{"compound": "Eu2H2ICl", "space_group": "No. 99", "method": "r²SCAN", "net magnetic moment [μB/atom]": 2.3}
{"compound": "CaC2-type LuC2", "space_group": "I4/mmm", "method": "r²SCAN", "volume [Å³/atom]": 13}
{"compound": "ArTl2PdF6", "space_group": "I4/mmm", "method": "r²SCAN", "density [g/cm³]": 5.50, "energy above competing phases [meV/atom]": 63, "cohesive energy [eV/atom]": 2.94}
{"compound": "dilithium nickel tetrafluoride", "space_group": "No. 1", "method": "HSE06", "computed least direct gap [eV]": 6.15, "density [g/cm³]": 3.44, "experiment": "Li2NiF4 (inverse spinel, Fd-3m): density 3.44 g/cm³"}
{"compound": "cobalt phosphosulphide", "space_group": "No. 198", "method": "r2SCAN+rVV10", "density [g/cm³]": 5.17, "energy above competing phases [meV/atom]": 13, "cohesive energy [eV/atom]": 4.50, "experiment": "CoPS (pyrite-type derivative, tetragonal): density 5.08 g/cm³ (298 K, X-ray density)"}
{"compound": "Rb2Tl7Br9", "space_group": "No. 38", "method": "r²SCAN", "density [g/cm³]": 5.06, "energy above competing phases [meV/atom]": 49, "cohesive energy [eV/atom]": 2.71}
{"compound": "Lu3C2Cl", "space_group": "No. 164", "method": "r²SCAN", "net magnetic moment [μB/atom]": 0.0}
{"compound": "defect chalcopyrite HgAl2Se4", "space_group": "I-4", "method": "HSE06", "computed band gap [eV]": 2.4}
{"compound": "Cs2LiScBr6", "space_group": "No. 225", "system": "compare: structure", "method": "PBEsol", "volume in PBEsol [Å³ per atom]": 30.67, "formation energy in PBEsol [eV per atom]": -1.778}
{"compound": "Li4ZnN2", "space_group": "Immm", "system": "no spin", "method": "r²SCAN", "volume [Å³/atom]": 13}
{"compound": "Sr2CdWO6", "space_group": "C2/m", "method": "DD-r2SCANH with spin-orbit coupling", "excess of the least direct gap over the band gap by DD-r2SCANH [eV]": 0.07}
{"compound": "CuB6S3", "space_group": "No. 2", "system": "nonmagnetic calculation", "method": "PBE", "density [g/cm³]": 3.24, "cohesive energy [eV/atom]": 5.22}